Calculated properties

hexagonal BaAl2O4 [P63]; DFT-r2SCAN; r2SCAN-BTE κl ∥ a at room temperature: 0.98 W/m-K; component of the lattice thermal conductivity tensor along b at room temperature (DFT-r2SCAN, BTE): 0.98 W/m-K; lattice thermal conductivity along the c axis at room temperature (BTE, r2SCAN): 2.25 W/m-K; phonon mean free path at which the normalized cumulative κL reaches 0.5 (BTE with r2SCAN, T = 300 K): 1.0 nm; Tr(κL)/3 of the isotopically pure material at room temperature (BTE, r2SCAN functional): 1.41 W/m-K; τ_4ph⁻¹/τ_tot⁻¹ for heat-carrying modes (r2SCAN-BTE, T = 300 K): 18.0 %
tetragonal Al3CuAs2Se2 [P-4m2]; DFT-r2SCAN; r2SCAN-BTE κl ∥ a at room temperature: 12.36 W/m-K; component of the lattice thermal conductivity tensor along b at room temperature (DFT-r2SCAN, BTE): 12.36 W/m-K; lattice thermal conductivity along the c axis at room temperature (BTE, r2SCAN): 5.91 W/m-K; phonon mean free path at which the normalized cumulative κL reaches 0.5 (BTE with r2SCAN, T = 300 K): 91.3 nm; Tr(κL)/3 of the isotopically pure material at room temperature (BTE, r2SCAN functional): 10.36 W/m-K; τ_4ph⁻¹/τ_tot⁻¹ for heat-carrying modes (r2SCAN-BTE, T = 300 K): 15.8 %
monoclinic CrRa5N5 [C2/m]; r2SCAN+rVV10; r2SCAN-BTE κl ∥ a at room temperature: 2.75 W/m-K; component of the lattice thermal conductivity tensor along b at room temperature (DFT-r2SCAN, BTE): 2.51 W/m-K; lattice thermal conductivity along the c axis at room temperature (BTE, r2SCAN): 1.18 W/m-K; phonon mean free path at which the normalized cumulative κL reaches 0.5 (BTE with r2SCAN, T = 300 K): 57.0 nm; Tr(κL)/3 of the isotopically pure material at room temperature (BTE, r2SCAN functional): 2.14 W/m-K; τ_4ph⁻¹/τ_tot⁻¹ for heat-carrying modes (r2SCAN-BTE, T = 300 K): 4.9 %
monoclinic AlGa2InO6 [C2/c]; DFT-r2SCAN; r2SCAN-BTE κl ∥ a at room temperature: 10.37 W/m-K; component of the lattice thermal conductivity tensor along b at room temperature (DFT-r2SCAN, BTE): 12.37 W/m-K; lattice thermal conductivity along the c axis at room temperature (BTE, r2SCAN): 16.63 W/m-K; phonon mean free path at which the normalized cumulative κL reaches 0.5 (BTE with r2SCAN, T = 300 K): 118.2 nm; Tr(κL)/3 of the isotopically pure material at room temperature (BTE, r2SCAN functional): 13.25 W/m-K; τ_4ph⁻¹/τ_tot⁻¹ for heat-carrying modes (r2SCAN-BTE, T = 300 K): 4.0 %